Computed values

[GLLB-SC] silver gallium ditelluride (AgGaTe₂) (space group I-42d, tetragonal), (001) in-plane biaxial strain of +1%: calculated electronic band gap = 0.78 eV; vs observed: unstrained AgGaTe2 (chalcopyrite, I-42d): band gap 1.32 eV (300 K)
[DFT (PBEsol)] Fe3Co2Ni7 (space group C2), +2% biaxial strain in the (001) plane: total magnetic moment per atom = 1.33 μ_B/atom
[MGGAC] WMoIr2Co4 (space group Amm2), +1% biaxial strain in the (001) plane: total magnetic moment per atom = 0.51 μ_B/atom
[r²SCAN+D3(BJ)-ATM] C₁₀H₄Cl₂N₄Te₄ (space group P2₁/c, monoclinic): direction-averaged hole mass mh (harmonic mean) = 1.149 m_0
[HSE06 hybrid DFT] alpha-PbO2-type germanium(IV) oxide, (010) in-plane biaxial strain of -3%: unit cell dimension a = 4.178 angstrom, lattice parameter b = 5.456 angstrom, lattice constant c = 4.618 angstrom, crystal density = 6.602 g/cm³, avg. NN distance rNN = 1.829 angstrom, shortest Ge nearest-neighbour distance = 1.829 angstrom; vs observed: unstrained GeO2 (phase not stated): density 4.25 g/cm³
[DFT (PBEsol)] FeCo4Si (space group C2/m): total magnetic moment per atom = 1.27 μ_B/atom
[DFT (PBEsol)] MgHg₃CdTe₅ (space group R3m, rhombohedral), 1.5 GPa: mean atomic volume = 33.1 Å3/atom
[DFT (PBEsol)] GaZnTiMg (space group Pmmm, orthorhombic): incompressibility = 94 GPa